DFT results

[LAK on r2SCAN geometries] a-InGaZnO₄ at a low density of 5.53 g/cm³, In atom (bonded to 6 O; to 5 O without the defect; 2.69 Å from the defect) at interstitial H (charge -1; as a hydroxyl; nearest metals In at 2.5 Å, In at 2.7 Å, Ga at 2.9 Å, In at 3.0 Å and Ga at 3.0 Å) (remark: such values missed their lab check, which had only other elements; a learned potential made the glass; it may ionize in a larger cell; metals trap two of the electrons, and in HSE06 such forms are almost never as stable as charge +1): ¹¹⁵In quadrupolar coupling constant C_Q = -313 MHz